First-principles data

With HISS, we obtain for the Cᵢ defect in monoclinic hafnia [P2₁/c] (net spin 1 μB at charge -3 and 0 μB at charge -4, in a metastable form at charge -3) (remark: one charge is never the lowest (negative U); the same atoms are lower as another defect; an unsure charge correction; such values missed their lab check) a vertical emission energy for recombination of a conduction band electron with the defect in charge state -3 of 0.56 eV and a vertical optical transition energy for electron ionization at q = -4 of 3.29 eV. With HSE06 on r²SCAN geometries, we obtain for an In atom (neighbours O at 2.07, 2.09, 2.09, 2.17 and 2.42 Å; nearest metal Zn at 2.88 Å; 4.97 Å from the defect) at an O vacancy (charge +1; the missing O was bonded to 1 In and 3 Zn; nearest metals In at 1.8 Å, Zn at 1.9 Å, Zn at 2.2 Å, Zn at 2.6 Å and Zn at 3.3 Å) in amorphous In-Zn oxide (In:Zn = 1:1) (remark: a learned potential made the glass; it may ionize in a larger cell; this form is never the stable one in HSE06) a site-projected s spin magnetisation (PAW sphere) of 0.003 electrons, a spin-up minus spin-down p occupancy of the atom's PAW sphere of 0.001 electrons and an atomic d spin population ρd within the PAW radius of 0.001 electrons. With rev-vdW-DF2//r²SCAN+rVV10, we obtain for the reaction [C2H5O]* + Ru(EtCp)2 → EtCp* + [C2H5O]Ru(EtCp) (Ru(EtCp)2 = bis(ethylcyclopentadienyl)ruthenium) at a full inhibitor layer of ethanol (bound by EtOH + OH* → C2H5O* + H2O; 4.1 per nm²), less one molecule per cell, on amorphous TiO₂ surface bearing 4.1 OH groups per nm² (1.46 nm² cell) (remark: not checked against measurements; from a constrained structure, not a true saddle; one patch of a glass that a learned potential made; the constraint may raise the top; the products lie above the transition state) a saddle-point energy relative to the isolated reactants of 1.97 eV. With optB88-vdW//rev-vdW-DF2, we obtain for CHC adsorbed on Si-terminated ZrSi2(021) (axes c < a < b) (remark: the same calculation in rev-vdW-DF2 missed its lab check) a formation energy with CH₄(g) and H₂(g) as reference states of 2.69 eV. With HISS, we obtain for the Kᵢ defect in α-quartz silicon dioxide [P3₂21] (net spin 1 μB at charge 0 and 0 μB at charge -1, in a metastable form at charge 0) (remark: one charge is never the lowest (negative U); such values missed their lab check) a vertical emission energy for recombination of a conduction band electron with the defect in charge state 0 of 0.62 eV, a vertical optical transition energy for electron ionization at q = -1 of 5.43 eV, a vertical photoluminescence energy for hole capture at charge -1 of 3.54 eV and a vertical photoionization energy for hole emission from charge state 0 of 8.35 eV. Calculations on the reaction Si-N + H2O → Si-OH + H-N of one molecule with one Si-N bond in Si₂N₂O (amorphous) (at one 1.75 Å bond picked as typical, with the attacked Si bonded to 4 N, and the leaving N to 3 Si at angles of 90° and 151° to the bond) with r²SCAN on r²SCAN+rVV10 geometries (remark: barely checked against measurements; a learned potential made the glass; probably about 0.2 eV too low, to judge by coupled cluster on molecules) yield a transition-state energy relative to the gas-phase molecule and pristine glass of 2.61 eV. With HSE06-D3(BJ)//r²SCAN+rVV10, we obtain for the reaction SiH2* → SiH* + H* (decomposition of an adsorbed fragment; the group's H moves to a surface Ge atom that is bonded to its site) bridging neighbouring atoms of two dimers in one row (Ge and Sn) on otherwise clean Ge(001)-2×1 (2.56 nm² cell) (remark: r2SCAN+rVV10 missed its lab check on barriers; the surface rearranged as it relaxed) a ΔE‡ (from the start of the path) of 0.98 eV. Calculations on Pbca ZrO₂ with 6.25% Sn cation-site substitution and 1.56% uncompensated O-site vacancies (stress-free, one quasi-random Zr30Sn2O63 cell) with DFT-r2SCAN (remark: not checked against measurements) yield a short lattice constant of the pseudocubic cell of 5.036 Å, a bpc (apc ≤ bpc ≤ cpc) of 5.110 Å and a pseudocubic long-axis length of 5.274 Å. With DFT-r2SCAN, we obtain for the I2 stacking fault on (0001) in a random wurtzite Ga0.25Al0.75N alloy (without segregation) an increase in separation across the fault, along the fault normal of 0.043 Å. Calculations on the conversion of adsorbed NH₃ and adsorbed chlorine into adsorbed NH₂ and adsorbed HCl on Mo(110) with harmonic transition-state theory on RPBE//rev-vdW-DF2 (remark: probably too high; only an estimate, as no saddle converged) yield a common logarithm of the rate constant of the forward reaction in s⁻¹ per site, at 200 °C and unit coverages of -4.8, a common logarithm of the rate constant of the forward reaction in s⁻¹ per site, at 300 °C and unit coverages of -1.6, a common logarithm of the rate constant of the forward reaction in s⁻¹ per site, at 400 °C and unit coverages of 0.7 and a base-10 logarithm of the per-site reverse rate constant in s⁻¹ at 300 °C and unit coverages of 10.7. With optB88-vdW//r²SCAN+rVV10, we obtain for the reaction [C6H15O3Si]* + Ru(EtCp)2 → EtCp* + [C6H15O3Si]Ru(EtCp)* (Ru(EtCp)2 = bis(ethylcyclopentadienyl)ruthenium) at a full inhibitor layer of trimethoxy(propyl)silane (bound by Si(nPr)(OMe)3 → SiC6H15O3* + ½ H2; 1.9 per nm²) on bare Ru(0001) (1.57 nm² cell) (remark: not checked against measurements; a higher saddle may lie on the way) a saddle-point energy relative to the isolated reactants of 2.98 eV and a transition-state energy relative to the adsorbed state of 4.06 eV. With harmonic transition-state theory on RPBE//rev-vdW-DF2, we obtain for the reaction Ti(N(CH3)2)3* → Ti(N(CH3)2)2* + N(CH3)2* on Al-terminated γ-TiAl(110) (remark: may include the slab's own magnetism; the program warned about an electronic state) a log10 of the forward rate coefficient in s⁻¹ at 200 °C of 2.0, a log10 of the forward rate coefficient in s⁻¹ at 300 °C of 3.9, a log10 of the forward rate coefficient in s⁻¹ at 400 °C of 5.2 and a base-10 logarithm of the per-site reverse rate constant in s⁻¹ at 300 °C and unit coverages of 2.8. With r²SCAN+rVV10, we obtain for H2O adsorbed on Cu(100), with half a layer of Cl in fourfold hollows (c(2×2)) (coverage 0.99 per nm², intact) (remark: not checked against measurements) an adsorption energy, negative when adsorption is favourable of -0.17 eV. With B2GP-PLYP-D3(BJ)//ωB97X-D3(BJ), we obtain for the gas-phase dissociative electron attachment e⁻ + Ta(NtBu)(NEt2) → Ta(NtBu) + NEt2⁻ (remark: not checked against measurements) a thermodynamic energy threshold E_thr at 0 K of 3.22 eV. With PBE0-D3(BJ)//ωB97X-D3(BJ), we obtain for gaseous W(CF3)Cl5 (name: pentachloro(trifluoromethyl)tungsten) (remark: not checked against measurements) an IP_vert of 10.23 eV, an adiabatic ionization energy of 9.07 eV, an EA (vertical) of 3.69 eV, an EA (adiabatic) of 4.16 eV and a vertical photodetachment energy of the anion of 4.41 eV. With DFT-r2SCAN, we obtain for an H atom (of a hydroxyl; nearest O at 0.975 and 2.05 Å; its O has Ga at 1.92 Å (which has 5 O), Zn at 2.03 Å (5 O), In at 2.35 Å (4 O)) at interstitial H (charge -1; as a hydroxyl; nearest metals Ga at 2.4 Å, Zn at 2.6 Å, Ga at 2.6 Å, Ga at 2.6 Å and In at 2.9 Å) in amorphous In-Ga-Zn-O (In:Ga:Zn = 2:1:1) (remark: such values missed their lab check, which had only other elements; a learned potential made the glass; the structure isn't a minimum in HSE06; metals trap two of the electrons, and in HSE06 such forms are almost never as stable as charge +1; includes a lasting rearrangement of the glass) a ²H NMR quadrupolar coupling parameter C_Q of 0.265 MHz and an electric-field-gradient (EFG) asymmetry η of 0.05. With DFT-HSE06, we obtain for a C vacancy near the interface of SiO2 on 4H-SiC(1-100) (5.6 Å into the 4H-SiC from interface 1, at a site bonded to 4 Si) (remark: one site in one model; this method missed its lab check) a vertical +1-to-0 level measured from the valence band maximum of 4H-SiC of 2.36 eV, an E_rel (q: +1 → 0, after the vertical transition) of 0.68 eV, a vertical 0-to-+1 level measured from the valence band maximum of 4H-SiC of 0.94 eV, an E_rel (q: 0 → +1, after the vertical transition) of 0.74 eV and a ΔQ (+1/0) of 2.7 amu^½ Å. Calculations on nitrogen-doped Si₃Ge (P-4m2) with [N_Si] = 1.5×10²¹ cm⁻³ (4.17% of that sublattice) (ordered alloy, periodic array of neutral dopants, site beside 4 Si, at the undoped r2SCAN lattice, site symmetry m, no spin-orbit coupling) with HSE06 on r²SCAN geometries (remark: not checked against measurements; another form is close in energy, and other methods may prefer it) yield a fraction of the conduction band edge state on nitrogen of 0.0 % and an Ec(minority spin) − Ec(majority spin) of 0.032 eV. With r²SCAN+rVV10, we obtain for Mg-Hf co-doped h-BN-like GaN (16.7% Mg, 16.7% Hf of cation sites), constrained to be planar (stress-free, one quasi-random Ga32Mg8Hf8N48 cell) an average Bader charge per Ga atom of 1.68 e, an average Bader charge per Mg atom of 1.71 e, an average Bader charge per Hf atom of 2.36 e and an average Bader charge per N atom of -1.80 e. Calculations on an N atom (bonded to 3 Si, and to Si of the surface) of intact adsorbed trisilylamine on bare Si(100), with buckled dimers (p(2×2)) (coverage 0.85 per nm²) with r²SCAN+rVV10 (remark: at best metastable, as a reacted form is lower) yield a length of the shortest nitrogen–silicon bond of 1.82 Å, a distance from N to its farthest bonded Si neighbor of 1.86 Å, a N–Si bond length to the surface of 1.95 Å and a vertical position with respect to the top non-H surface atom prior to adsorption of 1.5 Å. Calculations on the Cr_Y defect in YAl₃N₄ [Cm] (an ordered alloy) with r²SCAN with HSE06 band edges (remark: a charge may not be stable; the carriers may be the host's own; this method missed its lab check) yield a highest stable charge state of 3 e. Calculations on one Mn atom on suspended single-layer 1T-TiS₂ with a closest-spaced pair of V_S, one per face (where it lands) with r²SCAN+rVV10 (remark: this method missed its lab check) yield a perpendicular distance from the mid-plane of the sheet of 1.96 Å. With RPBE//r²SCAN+rVV10, we obtain for the reaction N-Zr(C5H5)(NMe2)2* + NH3 → N-Zr(C5H5)(NH2)(NMe2)* + HNMe2 (co-reactant's ligand exchange; following N-H* + ZrCp(NMe2)3 → N-Zr(C5H5)(NMe2)2* + HNMe2; the grafted Zr is bonded to one NH of the surface) on β-Si3N4(0001) with 6.0 NH2 and 6.0 NH per nm² (1.50 nm² cell) (remark: not checked against measurements) an E_ads of the unreacted molecule (negative = bound) of 0.30 eV, an energy change on going from the separated reactants to the separated products of -0.26 eV, an E_rxn at the most stable site found (separated products vs. separated reactants) of -0.53 eV, a ΔE_rxn from the separated reactants to the adsorbed products, prior to desorption of 0.62 eV and a desorption energy of the gaseous product of -0.88 eV. With DD-RSH-CAM, we obtain for interstitial As in zinc-blende BP [F-43m] (remark: a lower state may be missing; this method missed its lab check) a highest stable charge state of 1 e and a lowest stable charge state q of -1 e. Calculations on the reaction In(hfac)2* + F* + Hhfac(g) → In(hfac)3* + HF(g) at a top In atom (originally bonded to 3 O and 3 F) on fluorinated bixbyite In₂O₃(111) with 3.4 F/nm² (1.78 nm² cell) with HSE06-D3(BJ)//r²SCAN+rVV10 (remark: not checked against measurements; a state may be metastable) yield a reaction energy of the ligand's uptake of 1.01 eV. With DFT-r2SCAN, we obtain for polar orthorhombic (Pca21) ZrO2 with Mg on 3.12% of the cation sites and Nb on 6.25% of the cation sites (stress-free, one quasi-random Zr29Nb2MgO64 cell) (remark: not checked against measurements) a bulk modulus (Voigt–Reuss–Hill average) of 193 GPa and a Hill-averaged shear modulus of 102 GPa. Calculations on wz-GaN:Be,Ti with 12.5% Be and 12.5% Ti as percentages of all cation sites (stress-free, one quasi-random Ga36Be6Ti6N48 cell) with DFT-r2SCAN (remark: the same calculation in r2SCAN+rVV10 missed its lab check) yield an ε∞,⊥ of 5.79 and an electronic dielectric constant along [0001] of 6.06. Calculations on CH₃CH₂CH₂CH₂(ads) → CH₃CH₂CH₂CH(ads) + H(ads) on Al-terminated RuAl(100) with rev-vdW-DF2 (remark: not checked against measurements) yield a ΔEr (each adsorbed species calculated separately) of 0.82 eV. Calculations on the reaction Si2H6(g) → SiH3* + SiH3* (dissociative adsorption; SiH3 goes to the Ge adatom and SiH3 to the Ge rest atom) at an adatom and the nearest rest atom (bare Ge and bare Ge) on clean Ge(111)-(2×2) with adatoms (1.66 nm² cell) with r²SCAN+rVV10 yield a newly formed Si-Ge bond length in the product (shorter of two) of 2.38 Å and a bond length d_Si–Ge in the reaction product (longer of two new bonds) of 2.40 Å. Calculations on P on In's site near the interface of Al2O3 on In-terminated InP(001) (0.9 Å into the InP from interface 1, the upper cation-terminated (001) face of InP against Al2O3, at a site bonded to 3 O + 2 P, Fermi level at the VBM of InP, against black P and tetragonal In) with DFT-r2SCAN (remark: one site in one model; a charge may be bound only by the small cell; not checked against measurements) yield an E_form(q = -2) of 4.95 eV. Calculations on Mg:Hf₀.₅Zr₀.₅O₂ in the antipolar Pbca phase, 3.12 cation% Mg, with compensating V_O on 1.56% of O sites (clamped to the polar phase's (001) plane at 0% biaxial strain, in its own lowest orientation, one quasi-random Zr16Hf15MgO63 cell) with DFT-PBEsol (remark: not checked against measurements) yield a short lattice constant of the pseudocubic cell of 5.033 Å, a bpc (apc ≤ bpc ≤ cpc) of 5.059 Å and a pseudocubic long-axis length of 5.234 Å. With PBE0-D3(BJ)/SMD//B3LYP-D4, we obtain for the aqueous cleavage of the Si-O bond of Si(OH)3-OSi(OH)3 (a cluster model of SiO2) by HF2⁻ (2 further explicit waters, etchant at 1 mol/L, associative path) (remark: this method missed its lab check; the change with temperature is unreliable) a base-10 logarithm of the per-bond Eyring rate in s⁻¹ at 80 °C and an etchant concentration of 1 mol L⁻¹ of 5.3.